Calculated properties

1. CH<sub>2</sub>C(CH<sub>2</sub>)NC* on Ni/Si-terminated NiSi(111): r²SCAN+rVV10//rev-vdW-DF2 (remark: the same calculation in rev-vdW-DF2 missed its lab check) formation energy taking CH<sub>4</sub>(g), NH<sub>3</sub>(g) and H<sub>2</sub>(g) as reference states 5.12 eV
2. NiCl2 adsorbed on Si-terminated NiSi2(111): detailed balance with unit sticking on rev-vdW-DF2 (remark: this method missed its lab check on binding energies) desorption rate constant at 200 °C, log10(k/s⁻¹) -16.7, desorption rate constant at 300 °C, log10(k/s⁻¹) -11.0, desorption rate constant at 400 °C, log10(k/s⁻¹) -7.0
3. *Ta(NH<sub>2</sub>)Br<sub>5</sub> → *Ta(HBr)(NH)Br<sub>4</sub> on ε-TaN(10-11) (N-terminated): harmonic transition-state theory on rev-vdW-DF2 (remark: this method missed its lab check on barriers; the barrier may be far too high, as the path may not begin at the reactant's lowest pose) log10 of the forward rate constant in s⁻¹ at 200 °C -7.3, log10 of the forward rate constant in s⁻¹ at 300 °C -3.8, log10 of the forward rate constant in s⁻¹ at 400 °C -1.3, log10(k<sub>rev</sub>/s⁻¹) at 300 °C 6.8
4. bixbyite In2O3 (Ia-3), H on O's site: r²SCAN with HSE06 band edges (remark: a further charge may be stable; this method missed its lab check) most positive stable charge 1 e, minimum stable charge state 0.00 e
5. the reaction cyclo[CH(SiI2)CHCHCHCH]* → cyclo[CH(SiI)CHCHCHCH]* + I* on Ru/Si-terminated CsCl-type RuSi(110): RPBE//rev-vdW-DF2 (remark: not checked against measurements) ΔE<sub>rxn</sub> (species adsorbed separately) -0.43 eV
6. gaseous Mo(CO)4(OH2)⁺, doublet, cation of: aquatetracarbonylmolybdenum: ωB97X-D3(BJ) largest C–Mo–O bond angle 161 degrees
7. aqueous-phase Si–Cl bond breaking by F⁻ attack on a Si(SiH<sub>3</sub>)<sub>3</sub>–Cl cluster representing silicon after halogen etching, 1 further explicit water, etchant at 1 mol/L, associative path: ωB97M-V/C-PCM//B3LYP-D4 (remark: this method missed its lab check; no saddle was found, so a constrained structure stands in for it; with so few waters the separated reactants lie too high, so the etchant seems too reactive) Gibbs free energy of the first transition state (Si-F bond formation) relative to the separated reactants at 25 °C 30.7 kJ mol⁻¹, ΔG<sub>TS2</sub> relative to the free reactants (Si-Cl breaking, T = 25 °C) -46.6 kJ mol⁻¹
8. bare RuAl(110), Cl atom (bonded to Mo) of intact adsorbed MoCl5, coverage 1.00 per nm²: r²SCAN ΔSCF on r²SCAN+rVV10 geometries (remark: its lab check passed, but had no case like this; at best metastable, as a reacted form is lower; a charge-transfer final state, so the main line may lie higher) Cl 2p3/2 binding energy (referenced to the Fermi level, calibrated to one measured line) 196.96 eV
9. diamond cubic Si (Fd-3m), Sb on Si's site next to interstitial O, charge +1, C1 but nearly Cs symmetry, local vibrational mode: the highest of 2, an asymmetric Si-O-Si stretch: r²SCAN harmonic vibrational frequency 1165 cm^-1, harmonic vibrational frequency (64-site supercell, single k-point) 1151 cm^-1, harmonic LVM frequency with the defect's ¹⁶O replaced by ¹⁸O 1111 cm^-1
10. gas-phase dissociation HfEtCl2 → HfCl2 + C2H5: ωB97M-V//ωB97X-D3(BJ) (remark: not checked against measurements) bond strength (BDE, 0 K) 2.78 eV
11. native copper oxide modeled as Cu<sub>2</sub>O(100) with 5.6 bridging OH nm⁻², reaction O-H* + MoCl5 → O-MoCl4* + HCl at a full inhibitor layer of (dimethylamino)trimethylsilane (bound by SiMe3(NMe2) + H* → SiC3H9* + C2H7N; 2.8 per nm²), less one molecule per cell,, 1.43 nm² cell, gas at 10 Pa: transition-state theory on rev-vdW-DF2//r²SCAN+rVV10 (remark: not checked against measurements; with estimated vibrations) lg(r<sub>net</sub> / s⁻¹) per site, competing pathways excluded, T = 250 °C 4.1, lg(r<sub>net</sub> / s⁻¹) per site, competing pathways excluded, T = 400 °C 4.1, lg(r<sub>net</sub> / s⁻¹) per site, competing pathways excluded, T = 550 °C 3.9
12. a-HfO<sub>2</sub> with a surface OH coverage of 6.7 per nm², reaction CH3O3S* + H2O → MeSO3H + OH* at a full inhibitor layer of methanesulfonic acid (bound by MeSO3H + OH* → CH3SO3* + H2O; 4.2 per nm²), 1.19 nm² cell, gas at 10 Pa: transition-state theory on r²SCAN+rVV10 (remark: this method missed its lab check on layers' densities and losses; a higher saddle may lie on the way; an upper limit; one patch of a glass that a learned potential made; the loss may only thin the layer) lg(r<sub>net</sub> / s⁻¹) per site, competing pathways excluded, T = 150 °C -18.2, lg(r<sub>net</sub> / s⁻¹) per site, competing pathways excluded, T = 250 °C -14.5, lg(r<sub>net</sub> / s⁻¹) per site, competing pathways excluded, T = 350 °C -12.0, lg(r<sub>net</sub> / s⁻¹) per site, competing pathways excluded, T = 450 °C -10.2
13. activated complex for nitrogen diffusion into the (100) face of copper, 1.7 N atoms/nm², between its most stable site on the surface and that up to 2.15 Å deep: rev-vdW-DF2 signed vertical distance of N above the clean slab's top atoms -1.27 Å, distance between N and the closest Cu atom 1.90 Å, q<sub>Bader</sub>(N) -1.06 e
14. cubic ZnSe, P-on-Zn substitution (PZn): r²SCAN with HSE06 band edges no-phonon line energy for hole trapping by the defect in charge state 0 1.48 eV, lattice relaxation energy for hole capture by the 0 charge state 0.79 eV, average phonon energy ⟨ħω⟩ for hole trapping at a defect of charge 0 12 meV, lower bound on the electron–phonon coupling strength (Huang–Rhys S) for hole capture at defect charge 0 66.9, crossing-point barrier for nonradiative multiphonon hole capture by the center in charge state 0 0.15 eV, emission FWHM at 300 K for hole capture in charge state 0 0.48 eV
15. gas-phase silylation Cu(dmap)2 + SiH4 → Cu(SiH3)(dmap) + Hdmap, Hdmap: 1-dimethylamino-2-propanol, dmap: 1-dimethylamino-2-propoxide: transition-state theory with Eckart tunneling on ωB97M-V//ωB97X-D3(BJ) (remark: not checked against measurements) log10 k<sub>HPL</sub> at 100 °C (k in cm³/molecule/s) -26.7, log10 k<sub>HPL</sub> at 200 °C (k in cm³/molecule/s) -23.8, log10 k<sub>HPL</sub> at 300 °C (k in cm³/molecule/s) -21.9, log10 k<sub>HPL</sub> at 400 °C (k in cm³/molecule/s) -20.5
16. cubic BAs (F-43m), Mo interstitial (Mo<sub>i</sub>): HSE06 (remark: a lower state may be missing; less sure for a partly filled d or f shell; this method missed its lab check) (+/0) donor level above the valence band 0.53 eV, (+/0) donor level below the conduction band 1.29 eV